CuMn2P2Rb in P4/nmm by r2SCAN+rVV10 => max. atomic moment 3.75 μB, magnetisation μ_0M 0.00 T, energy gain of the FM state over the most stable alternative spin configuration -472 meV per magnetic atom
LiCoAsO4 in Pc by DFT-PBE => max. atomic moment 2.36 μB, magnetisation μ_0M 0.00 T, energy gain of the FM state over the most stable alternative spin configuration -6 meV per magnetic atom
Cu2H2O4Pb in Cc by DFT-r2SCAN => max. atomic moment 0.57 μB, magnetisation μ_0M 0.00 T, energy gain of the FM state over the most stable alternative spin configuration -53 meV per magnetic atom
Au2SiU in Cmcm by DFT-r2SCAN => max. atomic moment 2.61 μB, magnetisation μ_0M 0.00 T, spin polarization ratio at the Fermi energy (absolute value) 0.0 %, energy gain of the FM state over the most stable alternative spin configuration -23 meV per magnetic atom
Rb2CrF6 in Fm-3m by DFT-PBE => max. atomic moment 1.58 μB, magnetisation μ_0M 0.14 T, energy gain of the FM state over the most stable alternative spin configuration 1 meV per magnetic atom
CrFeH2O4 in Pm by r2SCAN+rVV10 => max. atomic moment 3.81 μB, magnetisation μ_0M 0.36 T, energy gain of the FM state over the most stable alternative spin configuration -139 meV per magnetic atom
FeNiB2 in I41md by DFT-r2SCAN => max. atomic moment 2.03 μB, magnetisation μ_0M 0.00 T, spin polarization ratio at the Fermi energy (absolute value) 0.0 %, energy gain of the FM state over the most stable alternative spin configuration -59 meV per magnetic atom
KFeF4 in Cmcm by DFT-r2SCAN => max. atomic moment 3.94 μB, magnetisation μ_0M 0.00 T, energy gain of the FM state over the most stable alternative spin configuration -129 meV per magnetic atom
MnO3Zr in R3c by r2SCAN+U => max. atomic moment 4.17 μB, magnetisation μ_0M 0.00 T, energy gain of the FM state over the most stable alternative spin configuration -28 meV per magnetic atom
CrF6K2Li in P4/mmm by r2SCAN+U => max. atomic moment 2.36 μB, magnetisation μ_0M 0.00 T, energy gain of the FM state over the most stable alternative spin configuration -27 meV per magnetic atom
Cs2CuHg2O4 in C2/c by r2SCAN+rVV10 => max. atomic moment 0.59 μB, magnetisation μ_0M 0.00 T, energy gain of the FM state over the most stable alternative spin configuration -39 meV per magnetic atom
LiMn2S4Zn in Pc by DFT-r2SCAN => max. atomic moment 3.99 μB, magnetisation μ_0M 0.64 T, spin polarization ratio at the Fermi energy (absolute value) 100 %, energy gain of the FM state over the most stable alternative spin configuration 13 meV per magnetic atom